Simulation summary

compound, space group, case, functional, remark, result
Cl-passivated Si(001)-(2×1), -, "reaction Ge2H6(g) + Cl* → GeH3* + GeH3Cl(g) (exchange with a surface group; the two bonds swap partners) at a surface Ge atom next to Ge, 2.36 nm² surface cell", rev-vdW-DF2//r²SCAN+rVV10, not checked against measurements; includes a rearrangement after desorption, "overall barrier (largest rise from any state to a later one, desorption included) 1.98 eV"
monoclinic HfO2, P21/c, "Al on Hf's site next to interstitial H, charge +1, spin 1/2, about C1 symmetry", r²SCAN on HSE06 geometries, "a lower, rearranged state exists", net spin on all the Al atoms 0.00 electrons; net spin on all the H atoms 0.00 electrons; net spin on all the Hf atoms -0.03 electrons; net spin on all the O atoms 1.03 electrons
4-atom copper cluster adsorbed on the α-cristobalite SiO2(101) surface bearing 2.4 trimethylsiloxy and 2.4 OH groups per nm², -, "lowest-lying isomer found, unreacted with the support", rev-vdW-DF2, the same calculation in r2SCAN+rVV10 missed its lab check; may include a change of the surface itself; an atom lies within the surface, energy per atom relative to the bulk metal 1.71 eV; binding energy per atom against free atoms (positive if bound) 1.89 eV; energy to split into adsorbed clusters of 2 and 2 atoms 0.87 eV
β-gallium(III) oxide, C2/m, "nitrogen substitutional on oxygen (N_O), at the O site with 3 Ga neighbors (average distance 1.87 Å), spin moment 0 μB in the +1 charge state and 1 μB in the 0 charge state", HSE06 hybrid DFT, a lower electronic state was found; such values missed their lab check, "relaxation energy (charge +1, from the geometry of charge 0) 2.27 eV; Huang Rhys factor (charge +1, from the geometry of charge 0) 28; effective phonon energy (charge +1, along the +1/0 configuration coordinate) 81 meV; effective phonon energy (charge 0, along the +1/0 configuration coordinate) 33 meV"
bare (110) face of NiAl, -, "surface Al atom (bonded to 6 Ni and 2 Al, and to Cl of the adsorbate; 0.2 Å above the adsorbate-free surface's top heavy atom; one of 2 alike) beside intact adsorbed InCl3, coverage 1.08 × 10¹⁴ cm⁻²", PBEsol ΔSCF on r²SCAN+rVV10 geometries, "its lab check passed, but had no case like this; its calibration, in a metal, may not carry over", "core-level Al 2p3/2 binding energy (from the Fermi level, calibrated to one measured line) 72.92 eV"
wurtzite-type Al0.75Sc0.25N with lanthanum substituted on 8.33% of the cation sites, -, "(0001) film, -3% epitaxial strain, one Al32Sc12La4N48 SQS supercell", r²SCAN+rVV10, -, mean Born effective charge of Al (perpendicular to c) 2.62 e; mean Born effective charge of Al (along c) 2.74 e; mean Born effective charge of La (perpendicular to c) 3.82 e; mean Born effective charge of La (along c) 3.92 e; mean Born effective charge of Sc (perpendicular to c) 3.13 e; mean Born effective charge of Sc (along c) 3.24 e
Al(CH3CH(CH2)CH3)2Cl(ad) → Al(CH3CH(CH2)CH3)2(ad) + Cl(ad) on Al3Ti(110) (Al-terminated), -, -, RPBE//rev-vdW-DF2, this method puts whole depositions too far uphill, reaction energy (each species adsorbed separately) -0.18 eV
gas-phase formation of SiCl4 and H2 from SiHCl3 and HCl by protonolysis, -, -, ωB97X-D3(BJ), -, Si-Cl distance (new bond in the first product) 2.02 Å; Si-Cl Mayer bond order (new bond in the first product) 1.25; Hirshfeld charge on the Si in the first product 0.34 e; H-H distance (new bond in the second product) 0.76 Å; H-H Mayer bond order (new bond in the second product) 1.00
"breaking of the Si-N bond in a cluster model of SiCN, Si(CH3)2(NH2)-NHSiH3, on reaction with OH⁻ in the aqueous phase", -, "3 added explicit waters, c(etchant) = 1 mol/L, along the associative path", PBE0-D3(BJ)/SMD//B3LYP-D4, this method missed its lab check; the change with temperature is unreliable; ωB97M-V's Si-N barriers are far below those from measured etch rates, "log10 of the Eyring rate per bond in s⁻¹ (80 °C, 1 mol/L of etchant) -1.4"
gas-phase reaction AsH2(NiPr2) → AsH2(NHiPr) + propene, -, -, CCSD(T)//PBE0-D3(BJ), not checked against measurements, reaction enthalpy at 298 K 60.6 kJ/mol
C-doped polar orthorhombic Hf0.5Zr0.5O2 (Pca2₁) with C on 12.5% of cation sites, -, "σ = 0, Hf14Zr14C4O64 SQS (one configuration), monodomain, direction 1 = longest axis, direction 3 = +P defined from the fluorite structure", r2SCAN meta-GGA, "not checked against measurements; uncertain, as one strain is very soft", piezoelectric constant d31 -0.4 pm/V; piezoelectric constant d32 -3.9 pm/V; piezoelectric constant d15 -2.6 pm/V; piezoelectric constant d24 7.5 pm/V
clean C54-TiSi2(001), -, "reaction Hf(NMe2)4 → C8H23HfN4* + H* (by C-H scission; Hf(NMe2)4 = tetrakis(dimethylamido)hafnium) at a full inhibitor layer of pyridine (bound by pyridine → C5H4N* + H*; 3.8 per nm²), surface cell area 1.57 nm², p = 10 Pa", transition-state theory on r²SCAN+rVV10, not checked against measurements; the slab has a lower form; with estimated vibrations, Arrhenius activation energy of the reaction from the adsorbed state (250 °C) 2.48 eV; log10 of the prefactor of the reaction from the adsorbed state in s⁻¹ (250 °C) 8.1; log10 of the rate constant of the reaction from the adsorbed state in s⁻¹ (250 °C) -15.8; log10 of the reverse rate constant in s⁻¹ (250 °C) 1.8; log10 of the reaction probability per collision (250 °C) -28.8
free pair of neutral lithium and manganese atoms, -, "spin-polarized (unrestricted), lowest state found", scalar-relativistic CCSD(T), unlike r2SCAN's, net number of unpaired spins (2.2 Å apart) 6; net number of unpaired spins (2.4 Å apart) 6
4H-silicon carbide, P63mc, "chlorine substitutional on carbon (Cl_C), 4H polytype, charge 0, spin 1/2, on the hexagonal site of C, about Cs symmetry, nucleus: Si with 4 C at 1.89 to 1.90 Å and 1 Si at 2.64 Å, 2.64 Å from the atom with the most spin", HSE06 hybrid DFT, -, net spin on the atom (in its Voronoi cell) 0.057 electrons; net s spin on the atom (in its PAW sphere) 0.003 electrons; net p spin on the atom (in its PAW sphere) 0.001 electrons; net d spin on the atom (in its PAW sphere) 0.014 electrons
Pca2_1 Hf0.5Zr0.5O2 (001) slab in vacuum (5 cation layers), -, "polar c axis, alternating Hf/Zr layers, bare surfaces named for the polarization before relaxation", LDA on r²SCAN+rVV10 geometries, "not checked against measurements; the film left that phase as it relaxed, and what it became depends on the search", "excess energy per surface area (mean of both faces, relative to the crystal) 1.896 J/m²; energy relative to the bulk monoclinic (P21/c) phase 669.7 meV per cation; vacuum level at the polarization's positive face minus that at its negative face 0.04 eV"
P42/nmc-phase HfO2 with 1.56% O-site vacancies left uncompensated, -, "in its most stable orientation for a coherent match to the (111) plane of the polar polymorph under +2% biaxial strain, Hf32O63 supercell", DFT (PBEsol), "the same calculation in r2SCAN+rVV10 missed its lab check; the tetragonal cell is distorted, and is tetragonal only on average", "mean static permittivity (at fixed strain) 34.0; static permittivity normal to the film (at fixed strain, with its fourfold axis at about 55° to the film's normal) 27.1; lowest principal static permittivity (at fixed strain) 18.5; middle principal static permittivity (at fixed strain) 31.1; highest principal static permittivity (at fixed strain) 52.4"
amorphous GaZnO_x (Ga/Zn = 1/5), -, "O atom (neighbours Zn at 1.83 Å (which has 3 O), Zn at 1.89 Å (4 O), Zn at 1.94 Å (4 O), Zn at 2.25 Å (5 O); 2.66 Å from the defect) at interstitial H (charge 0; as H on metal; nearest metals Zn at 1.7 Å, Zn at 1.8 Å, Zn at 3.0 Å, Zn at 3.1 Å and Zn at 3.3 Å)", HSE06 on r²SCAN geometries, a learned potential made the glass; this form is never the stable one in HSE06, isotropic ¹⁷O hyperfine coupling -12.5 MHz; principal ¹⁷O hyperfine value (smallest in size) 15.6 MHz; principal ¹⁷O hyperfine value (middle in size) 15.9 MHz; principal ¹⁷O hyperfine value (largest in size) -69.1 MHz
C2H5* + O* → C2H4* + OH* on Ni(111), -, -, harmonic transition-state theory on optB88-vdW//rev-vdW-DF2, the same calculation in rev-vdW-DF2 missed its lab check on barriers, "log10 of the forward rate constant in s⁻¹ (200 °C, per site at unit coverages) 3.4; log10 of the forward rate constant in s⁻¹ (300 °C, per site at unit coverages) 5.0; log10 of the forward rate constant in s⁻¹ (400 °C, per site at unit coverages) 6.2; log10 of the backward rate constant in s⁻¹ (300 °C, per site at unit coverages) 3.9"
clean m-ZrO2(-111), -, "ligand transfer O* + SOCl2 → O-SOCl* + Cl*, which hands Cl to a top Zr atom (originally bonded to 6 O), 1.33 nm² surface cell", r²SCAN+rVV10, the ligand ends on another atom, zero-point correction to the reaction energy (from the separated reactants to the product) 0.06 eV
"TiN(111) slab capped by a complete O plane in place of the next N plane, with one O–H bond per three capping O atoms", -, "surface Ti atom (bonded to 3 O, and to 2 O of the adsorbate; 0.8 Å above the adsorbate-free surface's top heavy atom) beside intact adsorbed O2, coverage 1.08 × 10¹⁴ cm⁻²", PBEsol ΔSCF on r²SCAN+rVV10 geometries, "its lab check passed, but had no case like this; an idealized termination; at best metastable, as a reacted form is lower; a bond of the surface opens", core-level Ti 2p3/2 binding-energy shift (relative to the substrate's own line) 1.10 eV
non-crystalline SiCN hydrogenated to 21 at.% H (cell formula Si46N32C26H28), -, "reaction Si-C + HF → Si-F + H-C of one molecule with one Si-C bond, minimum over the sampled bonds of this type", PBE0-D3(BJ) on r²SCAN+rVV10 geometries, "barely checked against measurements; the glass is a bond-switching model; this glass's gap and easiest reactions may be those of defects; probably about 0.2 eV too low, to judge by coupled cluster on molecules", transition-state energy (relative to the free gas and the empty glass) 0.30 eV
"O_i defect in amorphous In-Ga-Zn oxide, cation ratio In:Ga:Zn = 4:2:3", -, "charge -2, as an oxide ion, with O bonded to Zn at 1.88 Å, In at 2.10 Å, In at 2.18 Å", r2SCAN meta-GGA, a learned potential made the glass, "highest harmonic wavenumber of the defect's atoms, with the host held 600 cm-1; Bader charge of that O -1.28 e"
the gas-phase dissociative ionization e⁻ + ZnCp2 → ZnCp + Cp⁺ + 2 e⁻, -, -, PBE0-D3(BJ)//ωB97X-D3(BJ), not checked against measurements, thermochemical threshold energy at 0 K 10.69 eV
Y5Ge3C, P63/mcm, r2SCAN structure, r²SCAN + Boltzmann transport with a constant mean free path, this method missed its lab check; so anisotropic that a polycrystal's value can lie far from the mean, ordinary weak-field Hall coefficient at 295 K (negative if electron-like) (field along a) 8.03 ×10⁻¹⁰ m³/C; ordinary weak-field Hall coefficient at 295 K (negative if electron-like) (field along c) -38.2 ×10⁻¹⁰ m³/C; ordinary weak-field Hall coefficient at 295 K (negative if electron-like) (averaged over directions) -7.37 ×10⁻¹⁰ m³/C